Nb4Pt5Sn5 (space group P1), Al substituting for Pt (7-fold site), 1 in 10 by vdW-DF-cx -> total magnetic moment per cell 0.992 Bohr magnetons, largest local magnetic moment (spin contribution) 0.355 Bohr magnetons
SrFeO6I (space group P312), neutral I interstitial, 27-atom cell by revTPSS (remark: not the ground state) -> total magnetic moment per cell 10 Bohr magnetons, largest local magnetic moment (spin contribution) 3.798 Bohr magnetons
chalcopyrite cadmium silicon arsenide, Nb_Cd, 1 in 10 by DFT (r2SCAN) -> total magnetic moment per cell 1 Bohr magnetons, largest local magnetic moment (spin contribution) 0.644 Bohr magnetons
KMgBi (space group P4/nmm, tetragonal), neutral V_K, 24-atom cell by DFT (r2SCAN) (remark: doubtful) -> total magnetic moment per cell 0.332 Bohr magnetons, largest local magnetic moment (spin contribution) 0.026 Bohr magnetons
Cd3PI3 (space group Pm, monoclinic), Ag_Cd (site 2 of 3), 1 in 12 by DFT (PBEsol) -> total magnetic moment per cell 0.958 Bohr magnetons, largest local magnetic moment (spin contribution) 0.245 Bohr magnetons
ZrGe2N4 (space group Cc, monoclinic), Sc_Zr, 1 in 4 by DFT-LDA -> total magnetic moment per cell 1 Bohr magnetons, largest local magnetic moment (spin contribution) 0.624 Bohr magnetons
K2LaO6I (space group Fm-3m, cubic), N_O, 4.17% N by AM05 -> total magnetic moment per cell 1 Bohr magnetons, largest local magnetic moment (spin contribution) 0.482 Bohr magnetons
In7P6Sb (space group R3m, rhombohedral), neutral V_P (site 2 of 6), 42-atom cell by B3LYP (remark: doubtful) -> total magnetic moment per cell 0.500 Bohr magnetons, largest local magnetic moment (spin contribution) 0.070 Bohr magnetons
MgCd2Sn3O6 (space group P1, triclinic), P_O (next to 2 Cd and 2 Sn), 1 in 12 by rVV10 (remark: doubtful: it relaxed to a cell whose proportions differ from the given one's by over 8%) -> total magnetic moment per cell 1 Bohr magnetons, largest local magnetic moment (spin contribution) 0.264 Bohr magnetons
wolframite nickel tungstate, Cl_O (next to 1 Ni and 2 W), 1 in 16 by DFT (r2SCAN) (remark: not the ground state) -> total magnetic moment per cell 7 Bohr magnetons, largest local magnetic moment (spin contribution) 1.616 Bohr magnetons
cadmium oxide (space group Pm-3n, cubic), neutral V_Cd, 24-atom cell by DFT (PBEsol) -> total magnetic moment per cell 2 Bohr magnetons, largest local magnetic moment (spin contribution) 0.246 Bohr magnetons
LiO (space group C2/m), Mg substituting for Li, 12.5% Mg by DFT-LDA -> total magnetic moment per cell 1 Bohr magnetons, largest local magnetic moment (spin contribution) 0.335 Bohr magnetons
WMo3S6Te2 (space group P3m1), Fe substituting for Mo (site 3 of 3), 16.7% Fe by rVV10 (remark: doubtful: the moment doesn't fit the electron count, so bands are partly filled on this k-mesh) -> total magnetic moment per cell 1.388 Bohr magnetons, largest local magnetic moment (spin contribution) 1.506 Bohr magnetons
PdTl2F6 (space group Fm-3m, cubic), Ge_Tl, 1 in 8 by DFT-LDA -> total magnetic moment per cell 0.949 Bohr magnetons, largest local magnetic moment (spin contribution) 0.189 Bohr magnetons
orthorhombic copper germanate (space group Pmma, orthorhombic), Te_Cu, 1 in 8 by PBEsol+SOC (remark: not the ground state; doubtful) -> total magnetic moment per cell 1.002 Bohr magnetons, largest local magnetic moment (spin contribution) 0.556 Bohr magnetons, maximum absolute m_orb over all atomic sites 0.041 Bohr magnetons
tin monoxide (space group Pca21, orthorhombic), Cu_Sn, 1 in 16 by r2SCAN+rVV10 -> total magnetic moment per cell 1 Bohr magnetons, largest local magnetic moment (spin contribution) 0.622 Bohr magnetons